LiCu2TaSe4 (space group P-42m) by r2SCAN+rVV10 -> effective mass of holes in the a–b plane 0.54 mₑ
K3Ce3PaS8 (space group R-3m) by r2SCAN+rVV10 -> effective mass of holes in the a–b plane 27 mₑ
Li2AgAsO4 (space group I-42m) by r2SCAN -> effective mass of holes in the a–b plane 1.5 mₑ, effective hole mass along the crystallographic c axis 7.6 mₑ
RbYP2O7 (space group P21/c) by r2SCAN -> effective hole mass along a direction tilted 6° from the normal to the a–b plane 5.7 mₑ, hole mass along the b-axis 9.0 mₑ, m_h* (6° from a) 26 mₑ
C18H12 (space group P21/c) by r2SCAN+rVV10 -> hole mass along the b-axis 2.3 mₑ, effective hole mass along the crystallographic c axis 5.3 mₑ, effective hole mass m_h along the reciprocal axis a* 34 mₑ
GdMnTeO6 (space group C2/c) by r2SCAN+U -> m_h* (27° from a) 1.4 mₑ, m*_h (∥ [101]) 4.7 mₑ, hole mass along the b-axis 7.2 mₑ
RbNpSe2 (space group R-3m) by r2SCAN+rVV10 -> effective mass of holes in the a–b plane 0.86 mₑ, effective hole mass along the crystallographic c axis 2.7 mₑ
Li3YPu2S6 (space group C2/m) by r2SCAN -> hole mass along the b-axis 46 mₑ